With DD-r²SCAN, we obtain for F in an interstitial position in hexagonal gallium mononitride (net spin 0 μB at charge +1 and 1 μB at charge 0) (remark: one charge is never the lowest (negative U); one vibration describes it poorly; such barriers missed their lab check, and real ones can be far lower) a classical hole-capture energy barrier from the crossing of the configuration-coordinate curves, initial charge 0 of 0.31 eV. With HISS, we obtain for interstitial Ge in diamond cubic Si in Fd-3m (net spin 0 μB at charge +2 and 1 μB at charge +1) (remark: one charge is never the lowest (negative U); such barriers missed their lab check, and real ones can be far lower) a classical hole-capture energy barrier from the crossing of the configuration-coordinate curves, initial charge +1 of 0.32 eV. With HSE06, we obtain for interstitial Co in monoclinic HfO2 in P21/c (charge +1, spin 1, about Ci symmetry) a spin population summed over all Co atoms of 1.92 electrons, a spin population summed over all Hf atoms of -0.06 electrons and a spin population summed over all O atoms of 0.14 electrons. With r2SCAN, we obtain for an In atom (bonded to 6 O; 3.95 Å from the defect) at an O vacancy (charge +2; the missing O was bonded to 3 In and 1 Zn; nearest metals In at 2.1 Å, In at 2.2 Å, Zn at 2.4 Å, In at 2.8 Å and Zn at 3.5 Å) in amorphous In-Ga-Zn-O (In:Ga:Zn = 1:1:2) (remark: such values missed their lab check, which had only other elements; a learned potential made the glass; includes a lasting rearrangement of the glass) a quadrupole coupling constant C_Q of ¹¹⁵In of -63 MHz and a η<sub>Q</sub> of 0.49.